Formula; Symmetry; System; Theory; Remark; Result; experiment
Li2GeWO6; R-3, no. 148; under biaxial strain of +1.2% in the (10-10) plane; PET-OMat-S (machine-learned potential); -; "energy relative to the unstrained structure 3.060 meV/atom; mean in-plane stress σ_∥ (positive = tensile) 4.079 GPa"; -
In3P2N; Cmc21, no. 36; -; PBEsol; -; "mass density 5.412 g/cm^3; mean distance to the closest neighbouring atom 2.296 Å; length of lattice vector a 11.85 Å; b 6.789 Å; lattice constant c 6.412 Å; average distance from the In site to its first coordination shell 2.177 Å"; -
SnGeTi2O8; Pmmm, no. 47; +1.6% uniaxial deformation along [001], cell otherwise fixed; HSE06; -; calculated E_g^dir 3.011 eV; -
NbW3S4Te4; Pm, no. 6; -; PBE+D3(BJ); -; average DOS within approximately ±0.4 eV of the Fermi level 0.370 states/eV per atom; -
AgLaSTe; P21/c, no. 14; under biaxial strain of -1.6% in the (010) plane; LAK; -; calculated E_g^dir 1.092 eV; -
Zn2SeTe; P3m1, no. 156; under biaxial strain of +2% in the (0001) plane; Stillinger-Weber (force field); -; minimum optical phonon frequency ω_min at the Γ point (imaginary modes negative) 75.84 cm^-1; -
Ga3In2PSb4; R3m, no. 160; -; r2SCAN; doubtful: the k-mesh, or the interpolation on it, may be too coarse; average DOS within approximately ±0.2 eV of the Fermi level 0.064 states/eV per atom; -
Co6MoTa; P-6m2, no. 187; under biaxial strain of -1.5% in the (0001) plane; revPBE; -; calculated VBM–CBM gap 0.00 eV; -
BaCaTiO4; I4mm; -; r2SCAN; doubtful; electron effective mass 0.67 m_0; -
Al2Mg3N4; C2/c, no. 15; -; RPBE; -; calculated E_g^dir 2.776 eV; -
cubic Mn3Ga; Fm-3m; -; PBEsol; not the ground state; average volume per atom 11.3 Å³/atom; -
NbWSe3Te; P3m1; +2% biaxial strain in the (0001) plane; rev-vdW-DF2; -; average volume per atom 23.0 Å³/atom; -
AlInSb2; P-4m2, no. 115; under biaxial strain of -1.5% in the (001) plane; PBE; -; average volume per atom 32.6 Å³/atom; -
V3FeSi4; R3; -; LDA; -; average DOS within approximately ±0.2 eV of the Fermi level 0.676 states/eV per atom; -
GaIn2Cu3Se6; P-4m2, no. 115; ε_biax = +1% in the (001) plane, all other strains zero; PBE0; -; calculated E_g^dir 1.358 eV; -
Ge; -; -; GFN1-xTB (tight binding); -; B_0 70 GPa; bulk modulus 77.8 GPa
CuMg2PAs; P3m1, no. 156; -; PBE; -; average volume per atom 18.7 Å³/atom; -
PdZrSe4; P2/m, no. 10; -; rev-vdW-DF2; -; mean bond length between the Se site and its 3 nearest neighbours 2.634 Å; -
Cd4Se3Te; P3m1, no. 156; -; PBEsol; -; B_0 48 GPa; -
Sn6GeSi9; R3m; -; GFN1-xTB (tight binding); -; "modulus of rigidity (Hill average) 11.42 GPa; aggregate Young's modulus Y (VRH) 32.19 GPa; C11 64.70 GPa; C12 50.47 GPa; C13 55.05 GPa; C33 103.3 GPa"; -
Ga4PAs2Sb; Pm, no. 6; under biaxial strain of -1.5% in the (100) plane; r2SCAN; -; "energy relative to the unstrained structure 5.965 meV/atom; mean in-plane stress σ_∥ (positive = tensile) -2.599 GPa"; -
SnSe; Cmcm, no. 63; -; r2SCAN; -; electron effective mass 0.22 m_0; -
MoTi3N2; Imm2, no. 44; under biaxial strain of -3% in the (001) plane; PBEsol; -; average DOS within approximately ±0.2 eV of the Fermi level 0.648 states/eV per atom; -
NaCs2I3; P-3m1, no. 164; -; GW (G0W0@PBE); -; calculated VBM–CBM gap 5.57 eV; -